Crystal  Case  Theory  Remark  Calculated mean energy of the majority-spin W d level in the gap (above the valence band edge) [eV]  Calculated bottom of the majority-spin W d level in the gap (above the valence band edge) [eV]  Calculated top of the majority-spin W d level in the gap (above the valence band edge) [eV]  Filling of the majority-spin W d level in the gap [%]  Share on W of the majority-spin W d level in the gap [%]
W-doped SnO2 (P42/mnm, 4.17% of Sn sites substituted, 1.1×10²¹ cm⁻³)  non-SOC calculation, ordered array of neutral impurities, host at its undoped r2SCAN lattice constants  HSE06 on r2SCAN geometries  not checked against measurements; dopant states pin the Fermi level, so the carrier count is an estimate  2.16  2.16  2.16  100  72
β-Ga2O3 (space group C2/m) doped with 1.6×10²¹ cm⁻³ W (4.17% substitution on the Ga sublattice)  periodic supercell, dopant charge state q = 0, site next to 6 O, undoped r2SCAN cell parameters, site point group m, SOC not included  DFT (r2SCAN)  not checked against measurements; dopant states pin the Fermi level, so the carrier count is an estimate  2.91  2.85  2.95  100  79
W-doped SnO2 (P42/mnm, 6.25% of Sn sites substituted, 1.7×10²¹ cm⁻³)  non-SOC calculation, ordered array of neutral impurities, host at its undoped r2SCAN lattice constants  HSE06 on r2SCAN geometries  not checked against measurements; dopant states pin the Fermi level, so the carrier count is an estimate  2.59  2.58  2.61  100  73
InGaZnO4 (R3m) with W on 11.1% of the Zn sites (1.4×10²¹ cm⁻³)  crystal with Ga and Zn in separate layers, periodic array of neutral dopants, at the undoped r2SCAN lattice, site symmetry m, no spin-orbit coupling  TASK on r2SCAN geometries  not checked against measurements  2.47  2.44  2.50  100  71
tungsten-doped SnO2 (P42/mnm) with [W_Sn] = 5.7×10²⁰ cm⁻³ (2.08% of that sublattice)  non-SOC calculation, ordered array of neutral impurities, host at its undoped r2SCAN lattice constants  DFT (r2SCAN)  not checked against measurements  1.52  1.52  1.53  100  70